DFT results

U2Co3Si [P63/mmc] by PBEsol+SOC -> DOS near E_F (about ±0.4 eV) 1.611 states/eV per atom, largest on-site spin moment 0.129 μ_B, maximum on-site orbital magnetic moment (absolute value) 0.067 μ_B